| Compound | System | Method | Remark | C_Q(¹¹⁵In) [MHz] | EFG asymmetry parameter η |
|---|---|---|---|---|---|
| low-density a-InGaZnO4 model with ρ = 4.75 g·cm⁻³ | In atom (bonded to 5 O at 2.03 to 2.28 Å), defect-free, melt-quenched sample 1 | r2SCAN meta-GGA | such values missed their lab check, which had only other elements; a learned potential made the glass | 232 | 0.86 |